When ordered ZnSe0.2S0.8 in No. 156 is calculated with DFT-HSE06, the calculated energy band gap is 2.79 eV.

When the (100) facet of double perovskite Ba2YSbO6 is calculated with DFT-r2SCAN, the surface formation energy is 1.17 J/m^2.

When BaIn6 in No. 125 is calculated with DFT-r2SCAN, the ρ_calc is 6.56 g/cm3, the decomposition energy (negative if stable) is 36 meV per atom, the atomization energy per atom is 2.68 eV atom⁻¹ and the DOS at EF is 0.27 per eV per atom.

We ran DFT-r2SCAN on the (104) facet of HfZrCo4B4 in No. 123 (NSP calculation) and found that its surface formation energy is 2.91 J/m^2.

We ran DFT-r2SCAN on Cu8Ga in No. 139 and found that its magnetic moment is 0.00 Bohr magnetons per atom.

When HgSbP in No. 24 is calculated with DFT-r2SCAN, the ρ_calc is 7.25 g/cm3, the decomposition energy (negative if stable) is 83 meV per atom, the atomization energy per atom is 2.05 eV atom⁻¹ and the DOS at EF is 0.12 per eV per atom.

When the (100) facet of ThCo2Sn2 in No. 129 is calculated with DFT-r2SCAN, the surface formation energy is 1.17 J/m^2.

When LiCuO in No. 139 is calculated with r2SCAN, harmonic, the r2SCAN wavenumber of the lowest Γ-point optical phonon (negative when imaginary) is 98 cm-1, the frequency of the top phonon branch at Γ at the r2SCAN level, ignoring LO-TO splitting is 627 cm-1, the r2SCAN minimum phonon frequency ω_min over cell-doubling modes (< 0 if imaginary) is 53 cm-1, the r²SCAN minimum phonon frequency (negative if imaginary, otherwise set to 0) is 0 cm-1, the upper limit of the r2SCAN phonon spectrum is 676 cm-1 and the average phonon frequency (r2SCAN) is 344 cm-1.